First-principles data

crystal & symmetry & system & functional & result \\
\hline
TaP & No. 160 & - & PBEsol & resistivity times mean free path, ρλ (in the basal plane) 12.09 10⁻¹⁶ Ω m²; resistivity times mean free path, ρλ (along c) 25.27 10⁻¹⁶ Ω m² \\
Ag & - & under uniaxial strain of +1.6% in the [111] direction & AM05 & resistivity times mean free path, ρλ (in the basal plane) 8.377 10⁻¹⁶ Ω m²; resistivity times mean free path, ρλ (along c) 8.491 10⁻¹⁶ Ω m²; energy relative to the unstrained cell 1.693 meV/atom; uniaxial stress, positive in tension 2.380 GPa \\
CaCu$_{3}$ & No. 166 & - & r²SCAN & resistivity times mean free path, ρλ (in the basal plane) 8.953 10⁻¹⁶ Ω m²; resistivity times mean free path, ρλ (along c) 23.48 10⁻¹⁶ Ω m² \\
MoNi$_{2}$Ru & No. 123 & - & r²SCAN & resistivity times mean free path, ρλ (in the basal plane) 4.712 10⁻¹⁶ Ω m²; resistivity times mean free path, ρλ (along c) 6.138 10⁻¹⁶ Ω m² \\
Ti$_{2}$AlN & No. 166 & - & LDA & resistivity times mean free path, ρλ (in the basal plane) 16.47 10⁻¹⁶ Ω m²; resistivity times mean free path, ρλ (along c) 14.44 10⁻¹⁶ Ω m²; energy relative to the P63/mmc structure 63.36 meV/atom \\
WC-type MoP & - & - & PBEsol & resistivity times mean free path, ρλ (in the basal plane) 12.45 10⁻¹⁶ Ω m²; resistivity times mean free path, ρλ (along c) 8.978 10⁻¹⁶ Ω m² \\
SrAg$_{2}$Al$_{3}$ & No. 191 & - & PBEsol & resistivity times mean free path, ρλ (in the basal plane) 15.83 10⁻¹⁶ Ω m²; resistivity times mean free path, ρλ (along c) 15.98 10⁻¹⁶ Ω m²; Poisson's ratio (Hill average) 0.234; longitudinal speed of sound in a polycrystal 5.148 km/s; transverse speed of sound in a polycrystal 3.032 km/s; elastic Debye temperature 369.9 K \\
Sr$_{2}$ScAg$_{3}$ & No. 123 & - & PBEsol & resistivity times mean free path, ρλ (in the basal plane) 11.56 10⁻¹⁶ Ω m²; resistivity times mean free path, ρλ (along c) 18.69 10⁻¹⁶ Ω m²; Poisson's ratio (Hill average) 0.310; longitudinal speed of sound in a polycrystal 3.447 km/s; transverse speed of sound in a polycrystal 1.808 km/s; elastic Debye temperature 206.5 K \\
RuPdSi$_{2}$ & No. 123 & - & r²SCAN & resistivity times mean free path, ρλ (in the basal plane) 11.93 10⁻¹⁶ Ω m²; resistivity times mean free path, ρλ (along c) 10.68 10⁻¹⁶ Ω m² \\
Mo$_{2}$InC & No. 187 & - & r²SCAN & resistivity times mean free path, ρλ (in the basal plane) 9.585 10⁻¹⁶ Ω m²; resistivity times mean free path, ρλ (along c) 17.48 10⁻¹⁶ Ω m² \\
InGeTe2 & R-3m & +3% biaxial strain in the (0001) plane, other dimensions held & PBEsol & resistivity times mean free path, ρλ (in the basal plane) 15.95 10⁻¹⁶ Ω m²; resistivity times mean free path, ρλ (along c) 13.28 10⁻¹⁶ Ω m²; energy relative to the unstrained cell 16.41 meV/atom; mean in-plane stress, positive in tension 2.966 GPa \\
HfGe & No. 194 & starting from the NiAs-type structure & r²SCAN & resistivity times mean free path, ρλ (in the basal plane) 24.73 10⁻¹⁶ Ω m²; resistivity times mean free path, ρλ (along c) 22.20 10⁻¹⁶ Ω m²; energy relative to the Fm-3m structure 104.7 meV/atom \\
BaSr$_{2}$Y & No. 123 & - & r²SCAN & resistivity times mean free path, ρλ (in the basal plane) 26.65 10⁻¹⁶ Ω m²; resistivity times mean free path, ρλ (along c) 56.63 10⁻¹⁶ Ω m² \\
BaIr$_{2}$BP & No. 107 & - & PBEsol & resistivity times mean free path, ρλ (in the basal plane) 33.86 10⁻¹⁶ Ω m²; resistivity times mean free path, ρλ (along c) 26.08 10⁻¹⁶ Ω m²; Poisson's ratio (Hill average) 0.243; longitudinal speed of sound in a polycrystal 4.398 km/s; transverse speed of sound in a polycrystal 2.562 km/s; elastic Debye temperature 321.9 K \\
La$_{2}$SbSe & No. 166 & - & r²SCAN & resistivity times mean free path, ρλ (in the basal plane) 24.19 10⁻¹⁶ Ω m²; resistivity times mean free path, ρλ (along c) 19.67 10⁻¹⁶ Ω m² \\
LaRu$_{2}$SiAs & No. 107 & - & PBEsol & resistivity times mean free path, ρλ (in the basal plane) 23.56 10⁻¹⁶ Ω m²; resistivity times mean free path, ρλ (along c) 9.289 10⁻¹⁶ Ω m²; Poisson's ratio (Hill average) 0.248; longitudinal speed of sound in a polycrystal 5.514 km/s; transverse speed of sound in a polycrystal 3.191 km/s; elastic Debye temperature 404.7 K \\
Ni$_{2}$GaSb & No. 187 & in the Ni$_{2}$SnSb lattice & PBEsol & resistivity times mean free path, ρλ (in the basal plane) 7.221 10⁻¹⁶ Ω m²; resistivity times mean free path, ρλ (along c) 17.22 10⁻¹⁶ Ω m² \\
TiNb$_{2}$ & No. 139 & - & N12 & resistivity times mean free path, ρλ (in the basal plane) 4.373 10⁻¹⁶ Ω m²; resistivity times mean free path, ρλ (along c) 7.259 10⁻¹⁶ Ω m² \\
MgScZr$_{2}$N & No. 123 & - & PBEsol & resistivity times mean free path, ρλ (in the basal plane) 16.50 10⁻¹⁶ Ω m²; resistivity times mean free path, ρλ (along c) 15.07 10⁻¹⁶ Ω m²; Poisson's ratio (Hill average) 0.227; longitudinal speed of sound in a polycrystal 6.841 km/s; transverse speed of sound in a polycrystal 4.064 km/s; elastic Debye temperature 512.6 K \\
BaZrPt & No. 129 & - & PBEsol & resistivity times mean free path, ρλ (in the basal plane) 13.04 10⁻¹⁶ Ω m²; resistivity times mean free path, ρλ (along c) 21.47 10⁻¹⁶ Ω m²; Poisson's ratio (Hill average) 0.336; longitudinal speed of sound in a polycrystal 3.188 km/s; transverse speed of sound in a polycrystal 1.586 km/s; elastic Debye temperature 175.1 K \\
LaPd$_{2}$Ga & No. 166 & - & r²SCAN & resistivity times mean free path, ρλ (in the basal plane) 9.891 10⁻¹⁶ Ω m²; resistivity times mean free path, ρλ (along c) 18.77 10⁻¹⁶ Ω m² \\
hcp Mg & - & - & AM05 & resistivity times mean free path, ρλ (in the basal plane) 9.710 10⁻¹⁶ Ω m²; resistivity times mean free path, ρλ (along c) 9.165 10⁻¹⁶ Ω m² \\
VMoAs$_{2}$ & No. 164 & in the VMoP$_{2}$ lattice & PBEsol & resistivity times mean free path, ρλ (in the basal plane) 13.81 10⁻¹⁶ Ω m²; resistivity times mean free path, ρλ (along c) 12.16 10⁻¹⁶ Ω m² \\
TiPt$_{2}$ & No. 139 & - & r²SCAN & resistivity times mean free path, ρλ (in the basal plane) 10.16 10⁻¹⁶ Ω m²; resistivity times mean free path, ρλ (along c) 18.46 10⁻¹⁶ Ω m² \\
WRu$_{2}$In & No. 123 & - & r²SCAN & resistivity times mean free path, ρλ (in the basal plane) 8.050 10⁻¹⁶ Ω m²; resistivity times mean free path, ρλ (along c) 7.626 10⁻¹⁶ Ω m² \\
Sr$_{2}$Ir$_{3}$Au & No. 166 & - & PBEsol & resistivity times mean free path, ρλ (in the basal plane) 12.16 10⁻¹⁶ Ω m²; resistivity times mean free path, ρλ (along c) 19.48 10⁻¹⁶ Ω m²; Poisson's ratio (Hill average) 0.332; longitudinal speed of sound in a polycrystal 4.006 km/s; transverse speed of sound in a polycrystal 2.008 km/s; elastic Debye temperature 250.5 K \\
cubic ReO$_{3}$ & - & +1.5% uniaxial deformation along [111], cell otherwise fixed & r2SCAN+D3(BJ)-ATM & resistivity times mean free path, ρλ (in the basal plane) 13.24 10⁻¹⁶ Ω m²; resistivity times mean free path, ρλ (along c) 12.88 10⁻¹⁶ Ω m²; energy relative to the unstrained cell 3.356 meV/atom; uniaxial stress, positive in tension 5.377 GPa \\
TaZnGaAl & No. 119 & - & r²SCAN & resistivity times mean free path, ρλ (in the basal plane) 16.16 10⁻¹⁶ Ω m²; resistivity times mean free path, ρλ (along c) 13.82 10⁻¹⁶ Ω m² \\
full-Heusler ScPd$_{2}$Sn & - & under uniaxial strain of +2% in the [001] direction & PBEsol & resistivity times mean free path, ρλ (in the basal plane) 14.29 10⁻¹⁶ Ω m²; resistivity times mean free path, ρλ (along c) 13.69 10⁻¹⁶ Ω m²; energy relative to the unstrained cell 0.771 meV/atom; uniaxial stress, positive in tension 0.712 GPa \\
Sc$_{2}$Ge & No. 129 & - & PBEsol & resistivity times mean free path, ρλ (in the basal plane) 17.94 10⁻¹⁶ Ω m²; resistivity times mean free path, ρλ (along c) 29.21 10⁻¹⁶ Ω m²; Poisson's ratio (Hill average) 0.233; longitudinal speed of sound in a polycrystal 5.877 km/s; transverse speed of sound in a polycrystal 3.467 km/s; elastic Debye temperature 421.4 K \\
rock-salt ZrN & No. 225 & under uniaxial strain of -3% in the [111] direction & r²SCAN & resistivity times mean free path, ρλ (in the basal plane) 6.842 10⁻¹⁶ Ω m²; resistivity times mean free path, ρλ (along c) 6.944 10⁻¹⁶ Ω m²; energy relative to the unstrained cell 11.66 meV/atom; uniaxial stress, positive in tension -10.12 GPa \\
Ga$_{3}$C & No. 166 & - & PBEsol & resistivity times mean free path, ρλ (in the basal plane) 10.14 10⁻¹⁶ Ω m²; resistivity times mean free path, ρλ (along c) 7.812 10⁻¹⁶ Ω m² \\